## hexagonal erbium trihydride
HSE06 hybrid DFT results
density of states within about 0.4 eV of the Fermi level: 0.007 states/eV per atom
largest spin moment on one atom: 2.949 μB

## Ge2 In1 Mg1 Pd8 Pt2 (space group I4/mmm, #139)
DFT (PBEsol) results
density of states within about 0.4 eV of the Fermi level: 0.642 states/eV per atom
energy of mixing from PtPd4InGe and PtPd4MgGe in the P4/mmm structure: -2.718 meV/atom

## La5Cu2Bi (space group I4/mcm), Pb substituting for Bi, 1 in 4
HSE06 hybrid DFT results
density of states within about 0.4 eV of the Fermi level: 0.896 states/eV per atom

## D022 tantalum trialuminide (space group I4/mmm, #139), Al-site Ti (Ti_Al) (site 1 of 2), 1/27 substitution
r2SCAN-L results
density of states within about 0.4 eV of the Fermi level: 0.238 states/eV per atom

## Cd1 Ge2 Na6 (space group C2/m, #12), Cd-site Sb (Sb_Cd), 1/4 substitution
HSE06 hybrid DFT results
density of states within about 0.4 eV of the Fermi level: 0.222 states/eV per atom

## Co3 Mn2 Ni3 (space group P4mm, #99), Co-site Cu (Cu_Co) (next to 4 Co, 4 Mn and 4 Ni), 16.7% Cu-doped
HSE06 hybrid DFT results
remark: doubtful: the cell isn't fully relaxed
density of states within about 0.4 eV of the Fermi level: 0.276 states/eV per atom
spin polarisation near the Fermi level: -24.64 %
net spin moment of the cell: 30.03 μB
largest spin moment on one atom: 3.982 μB

## A15 Mo3Ge, Ge-site Al (Al_Ge), 12.5% Al-doped
r2SCAN meta-GGA results
density of states within about 0.4 eV of the Fermi level: 0.480 states/eV per atom

## Ba1 P2 Rh1 Ti1 (space group I-4m2, #119), neutral Ti vacancy (V_Ti), 25-atom simulation cell
OFR2 results
density of states within about 0.4 eV of the Fermi level: 0.574 states/eV per atom

## Mg3 Y2 (space group P4/mmm, #123), neutral Mg vacancy (V_Mg) (site 3 of 4), 40-atom simulation cell
r2SCAN meta-GGA results
density of states within about 0.4 eV of the Fermi level: 0.823 states/eV per atom

## Al3 Ni1 Pt1 Rh1 (space group P4mm, #99), neutral interstitial N atom (N_i), 24-atom simulation cell
DFT-LDA results
density of states within about 0.4 eV of the Fermi level: 0.354 states/eV per atom

## Cu4 Rb1 Se3 (space group P4/mmm, #123)
optB88-vdW results
density of states within about 0.4 eV of the Fermi level: 0.496 states/eV per atom

## In1 Sb2 Se1, two-dimensional crystal
BLYP results
density of states within about 0.4 eV of the Fermi level: 0.424 states/eV per atom

## Ga4 Pt3 Sn1 Sr2 (space group P-4m2, #115), Sr-site Ca (Ca_Sr), 1/8 substitution
HSE06 hybrid DFT results
density of states within about 0.4 eV of the Fermi level: 0.387 states/eV per atom

## Co2 Ge3 Mo1 Ti3 (space group Amm2, #38)
BEEF-vdW results
density of states within about 0.4 eV of the Fermi level: 0.671 states/eV per atom

## ordered OsOBr0.5Cl1.5 (space group C2, #5)
r2SCAN+D3(BJ) results
remark: doubtful
density of states within about 0.4 eV of the Fermi level: 0.250 states/eV per atom

## Bi1 O1 Sc2 (space group P4/nmm, #129)
r2SCAN+D3(BJ)-ATM results
density of states within about 0.4 eV of the Fermi level: 0.435 states/eV per atom

## δ-tungsten mononitride, W-site Mg (Mg_W), 1/18 substitution
r2SCAN meta-GGA results
density of states within about 0.4 eV of the Fermi level: 0.451 states/eV per atom

## Ba3 Bi1 O9 Sn2 (space group P-3m1, #164), neutral Ba vacancy (V_Ba) (site 2 of 2), 30-atom simulation cell
DFT (PBEsol) results
remark: doubtful: the average over energy may be far from the value at the Fermi level itself, and can even change the other way
density of states within about 0.4 eV of the Fermi level: 0.305 states/eV per atom

## Pt4CuSe8 (space group R-3m), P substituting for Se (3-fold site), 1 in 16
r2SCAN+SOC results
density of states within about 0.4 eV of the Fermi level: 0.252 states/eV per atom

## ordered SrZn2Ge0.5Si1.5 (space group P-4m2, #115)
DFT (PBEsol) results
density of states within about 0.4 eV of the Fermi level: 0.200 states/eV per atom

## ordered W0.75Mo0.25Ge0.5Si1.5 (space group C2/m, #12)
r2SCAN meta-GGA results
density of states within about 0.4 eV of the Fermi level: 0.120 states/eV per atom

## Ag1 Ba2 Ir3 Sn4 (space group C222, #21)
DFT (PBEsol) results
density of states within about 0.4 eV of the Fermi level: 0.683 states/eV per atom

## Ag4 Cu1 Li1 Mg2 Sc8 (space group Imm2, #44)
SOGGA11 results
density of states within about 0.4 eV of the Fermi level: 0.978 states/eV per atom

## As1 Cu6 P1 S4 Se4 (space group Amm2, #38)
r2SCAN meta-GGA results
density of states within about 0.4 eV of the Fermi level: 0.173 states/eV per atom
energy of mixing from Cu3AsS2Se2 and Cu3PS2Se2 in the Fmm2 structure: 3.148 meV/atom